We ran ωB97M-V//ωB97X-D3(BJ) on gaseous Sc(OMe)⁻ (anion of: methoxoscandium) and found that its ground-state spin multiplicity is 2. We ran PBEsol on HSE06 geometries on a vacancy on the Ga sublattice in monoclinic Ga2O3 (net charge 0, electron spin 1/2, host Ga site with 4 bonds to O averaging 1.84 Å, symmetry close to C1) (remark: this charge is never the stable one) and found that its net spin on all the Ga atoms is 0.00 electrons and its net spin on all the O atoms is 1.00 electrons. When MoCl5 adsorbed on a full inhibitor layer of hexafluoroacetylacetone (enol) (bound by Hhfac → C5HO2F6* + ½ H2; 2.6 per nm²) on clean Mo(110) (simulation cell cross-section 1.54 nm²) is calculated with r2SCAN+rVV10 (remark: the adsorbed precursor has a lower state, perhaps behind a barrier), the shortest distance from the molecule's Cl to an inhibitor's F is 3.13 Å, the height of the precursor's Mo above the undisturbed layer's top heavy atom is 1.9 Å and the net Bader charge of the adsorbed molecule is -0.27 e. We ran LAK on r2SCAN geometries on an O atom (bonded to 1 In, 1 Ga and 1 Zn; to 1 In, 1 Ga and 2 Zn without the defect; 2.31 Å from the defect) at interstitial H (charge -1; as a hydroxyl; nearest metals In at 2.5 Å, In at 2.5 Å, In at 2.6 Å, Zn at 2.9 Å and Ga at 3.1 Å) in amorphous InGaZnO4 (remark: such values missed their lab check; a learned potential made the glass; metals trap two of the electrons, and in HSE06 such forms are almost never as stable as charge +1; includes a lasting rearrangement of the glass) and found that its quadrupole coupling C_Q of ¹⁷O is 4.26 MHz.